Computed values

With DFT (PBEsol), we obtain for hexagonal Mn3Ge [P63/mmc] ([0001] axis strained uniaxially by -2.25%) (remark: without LO-TO splitting) a top zone-centre optical mode of 330 cm⁻¹.
Calculations on Hg2GeSiAs4 [I-42m] with r2SCAN meta-GGA yield a V/N of 24.9 Å^3/atom.
With optB86b-vdW, we obtain for Ca2PtInN [P4/mmm] a near-Fermi-level density of states (DOS, window half-width ≈ 0.2 eV) of 0.692 states/eV per atom.
With PET-OMAD-S (machine-learned potential), we obtain for CuZn2GaS4 [I-4] (remark: without LO-TO splitting) a top zone-centre optical mode of 352 cm⁻¹.
Calculations on Ti5Cu3 [P-4m2] with HISS yield a calculated E_g of 0.00 eV.
Calculations on InAl3P2SbAs [Amm2] with r2SCAN+SOC yield a V/N of 24.4 Å^3/atom.
Calculations on Pb2Sn2ZnTe5 [P3m1] with SevenNet-l3i5 (machine-learned potential) yield a V/N of 33.8 Å^3/atom.
With r2SCAN meta-GGA, we obtain for YTlGeI6 [P312] a directional harmonic mean hole mass ⟨1/m_h*⟩⁻¹ of 2.179 mₑ.
Calculations on MnGaSi [I4/mmm] ((001) in-plane biaxial strain of +2%) with SevenNet-0 (machine-learned potential) yield a strain energy of 5.824 meV/atom and an average in-plane stress (tensile positive) of 3.529 GPa.
With DFT (PBEsol), we obtain for Zr2Ti3VO2 [Imm2] ([010] axis strained uniaxially by -2.4%) (remark: without LO-TO splitting) a top zone-centre optical mode of 557 cm⁻¹.
Calculations on SnGeMo2O8 [Imm2] with MACE-MPA-0 (machine-learned potential) (remark: not the ground state) yield a V/N of 11.8 Å^3/atom.
With DFT (PBEsol), we obtain for Co3CuAl2 [P4mm] ((001) in-plane biaxial strain of +3%) an a-axis lattice constant of 2.875 Å, a lattice parameter c of 8.393 Å, a D_calc of 7.046 g/cm^3, a mean nearest-neighbour distance of 2.442 Å, a d_min(Cu–first shell) of 2.485 Å and a distance from Cu to its farthest first-shell neighbor of 2.875 Å.